Computed values

Q: What does r2SCAN+rVV10 give for a loss peak (mostly the Si-H stretch of SiH bonded to three Si; the lower in wavenumber of 2 such) in the infrared difference spectrum (after less before, reacting groups only, field normal to the surface, 20 cm-1 line width) of the step SiH2CH3* → SiH* + CH4(g) (at two bonded surface atoms (Si-SiH2CH3 and Si-H)) on otherwise H-covered Si(110) (1.3 nm² cell) (remark: the product may have lower forms)?
A: The harmonic wavenumber is 2143 cm-1.

Q: What does PBEsol give for the band of the bend of OH bonded to three Hf (mixed with the bend of OH bonded to two Hf; the higher in wavenumber of 2 such; one mode per cell) at the reacting site after the step O-H* + HfCl4 → O-HfCl3* + HCl on hydroxylated monoclinic HfO2(001), with 7.6 bridging OH per nm² (1.1 nm² cell) (remark: such values missed their lab check in r2SCAN+rVV10; the product may have lower forms)?
A: The harmonic wavenumber is 771 cm-1.

Q: What does HSE06 at r2SCAN's lattice give for P on C's site next to interstitial C in 4H-SiC (P63mc) (4H polytype, charge -1, C1 symmetry, local vibrational mode: the highest of 2, an asymmetric C-C-Si stretch)?
A: The harmonic wavenumber is 1369 cm-1.

Task: estimate the r2SCAN+rVV10 result for a gain peak (mostly the symmetric C-H stretch of CH3 bonded to N) in the infrared difference spectrum (after less before, reacting groups only, field normal to the surface, 20 cm-1 line width) of the step O-H* + SiMe2(NMe2)2 → O-SiMe(NMe2)2* + CH4 on amorphous SiO2 surface with 4.1 OH groups per nm² (cell covering 1.5 square nanometres) (remark: such values missed their lab check in r2SCAN+rVV10; one small patch, and a learned potential made the glass; the product may have lower forms).
Answer: harmonic wavenumber 2976 cm-1

Q: What does ωB97X-D3(BJ) give for gaseous BaH2⁺ (doublet, rearranged, cation of: barium dihydride)?
A: The harmonic wavenumber (mode 1 of 3 in ascending order) is 326 cm-1, the harmonic wavenumber (mode 2 of 3 in ascending order) is 416 cm-1 and the harmonic wavenumber (mode 3 of 3 in ascending order) is 4376 cm-1.

Task: estimate the r2SCAN+rVV10 result for a gain peak (mostly the antisymmetric deformation of CH3 bonded to Si; the lower in wavenumber of 2 such) in the infrared difference spectrum (after less before, reacting groups only, field normal to the surface, 20 cm-1 line width) of the step SiMe3(NMe2) → SiMe3* + NMe2* on Al2O3(0001) (α phase, bare surface) (cell covering 1.4 square nanometres) (remark: such values missed their lab check in r2SCAN+rVV10; the product may have lower forms).
Answer: harmonic wavenumber 1431 cm-1

Task: estimate the r2SCAN+rVV10 result for the band of the Si-N stretch of NH bonded to two Si (mixed with the rock of NH2 bonded to Si; bend of NH bonded to two Si; one mode per cell) on a-Si3N4 surface (4.3 NH2 nm⁻², 4.3 NH nm⁻²) (cell covering 1.2 square nanometres) (remark: such values missed their lab check in r2SCAN+rVV10; one small patch, and a learned potential made the glass; less sure, as it couples to atoms that were held).
Answer: harmonic wavenumber 899 cm-1

Task: estimate the HSE06-D3(BJ) result for the band of the N-H stretch of hydrogen-bonded NH bonded to three Al (one mode per cell) at the reacting site after the step N-H* + HfCl4 → N-HfCl3* + HCl on (10-10) surface of AlN with one NH2 group bonded to each outermost aluminum and one hydrogen atom to each outermost nitrogen (cell covering 0.9 square nanometres) (remark: the product may have lower forms).
Answer: harmonic wavenumber 3201 cm-1

Task: estimate the PBEsol at r2SCAN's lattice result for the B interstitial (B_i) in zinc-blende Si0.5Ge0.5 (an ordered alloy, charge -1, Cs symmetry, local vibrational mode: the 2nd highest of 5 found about its light atoms) (remark: the defect has a further local mode, which wasn't calculated; may depend on the cell's size and k-points).
Answer: harmonic wavenumber 649 cm-1

Q: What does HSE06 at r2SCAN's lattice give for Si on the Ga site (Si_Ga) in monoclinic ZnGaInO4 (P2/m) (Ga and Zn ordered in rows, charge +1, Cs symmetry, local vibrational mode: the 3rd highest of 4, mainly a stretch of O-Si) (remark: its lab check passed, but had no case like this)?
A: The harmonic wavenumber is 816 cm-1.

Task: estimate the r2SCAN result for interstitial H next to interstitial N in wurtzite GaN (P63mc) (charge +1, C1 symmetry, local vibrational mode: the 7th highest of 7, in a phonon gap) (remark: its lab check passed, but had no case like this).
Answer: harmonic wavenumber 400 cm-1, harmonic wavenumber (D in place of the defect's H) 394 cm-1 and harmonic wavenumber (¹⁵N in place of ¹⁴N at the defect's N) 393 cm-1

Q: What does HSE06 at r2SCAN's lattice give for the C-S pair (C_P–S_P) in zinc-blende InP (charge 0, Cs symmetry, local vibrational mode: the 3rd highest of 3, mainly a stretch of In-C)?
A: The harmonic wavenumber (64-site cell, one k-point) is 523 cm-1.